Task: estimate the GGA-PBEsol result for the band of the O-H stretch of weakly hydrogen-bonded OH bonded to Si (the higher in wavenumber of 2 such; one mode per cell) at the reacting site after the step Mg-O-H* + HfCl4 → Mg-O-HfCl3* + HCl (earlier: MgCp2 binds at O-H and loses Cp as CpH, then H2O replaces the grafted group's Cp with OH, releasing CpH) on α-cristobalite SiO2(101) with 4.9 single silanols per nm² (1.6 nm² cell) (remark: the product may have lower forms).
Answer: mean length of the stretching bonds 0.975 Å